Simulation summary

Crystal  Space group  Method  Result
FeB-type titanium monosilicide  -  the RPA on the volume (on r2SCAN's orbitals)  RPA equilibrium volume 14.88 Å3/atom
CaPtGe  Pnma  r2SCAN  net spin moment 0.00 μ_B/atom